First-principles data

Within vdW-DF-cx, a neutral missing N atom (next to 1 Al and 5 Sc) in monoclinic YSc4AlN6 (space group Pm) (pure-element reservoirs, 24-atom supercell) (remark: doubtful: it includes the strain energy of another functional's geometry) is found to have a formation enthalpy of 3.65 eV.
Within DFT (PBEsol), a neutral missing Ru atom in cubic Laves phase PuRu2 (24-site supercell, μ_Ru at the Ru-rich limit) is found to have a formation enthalpy of 1.41 eV.
Neutral interstitial Sb in monoclinic HfMoSb4 (space group Cm) (pure-element reservoirs, 48-atom supercell) was studied in r2SCAN meta-GGA, where its formation enthalpy equals 4.14 eV.
A neutral missing Na atom (13-fold site) in monoclinic Na5GaGe2 (space group P2_1/m) (pure-element reservoirs, 32-atom supercell) was studied in DFT (PBEsol), where its formation enthalpy equals 0.97 eV.
A neutral missing As atom in orthorhombic Ca2MgPAs (space group Cmc2_1) (pure-element reservoirs, 30-atom supercell) was studied in PBEsol+D3 (remark: doubtful: it includes the strain energy of another functional's geometry), where its formation enthalpy equals 3.98 eV.
Within r²SCAN+rVV10, a neutral S vacancy (6-fold site) in Pb4S3Te (space group Cm) (32-atom cell, from the pure elements) is found to have a formation enthalpy of 2.62 eV.
A neutral Mn-on-Sn antisite in ZnMn2SnO6 (space group R3) (40-atom cell, from the pure elements) was studied in DFT (PBEsol), where its formation enthalpy equals -0.28 eV.
Within HSE06 hybrid DFT, a neutral I-on-Na antisite defect in rhombohedral NaICl2 (space group R-3m) (pure-element reservoirs, 28-atom supercell) (remark: doubtful: it includes the strain energy of another functional's geometry) is found to have a formation enthalpy of 5.20 eV.
Neutral interstitial Li in monoclinic Li2HgHF6 (space group C2/m) (pure-element reservoirs, 30-atom supercell) was studied in r2SCAN meta-GGA (remark: doubtful), where its formation enthalpy equals -5.02 eV.
Within DFT (PBEsol), a neutral missing vanadium atom (next to 8 V) in cubic V3Al (space group Fm-3m) (32-site supercell, μ_V at the V-rich limit) is found to have a formation enthalpy of 1.71 eV.
Within DFT (PBEsol), a neutral missing Cu atom (10-fold site) in trigonal MgCuAs (space group P3m1) (pure-element reservoirs, 54-atom supercell) is found to have a formation enthalpy of -0.43 eV.
A neutral Ga-on-Ru antisite in RuPdGa2 (space group Fm-3m) (32-atom cell, from the pure elements) was studied in r2SCAN meta-GGA, where its formation enthalpy equals 1.73 eV.